{"formula": "LuFe4Ge2", "sg": "Pnnm", "xc": "r2SCAN", "area of the smallest interface cell matching the MgO(001) substrate to within 2% [Å²]": 133, "in-plane strain for the best simple epitaxial match to (001)-oriented MgO [%]": 10.5}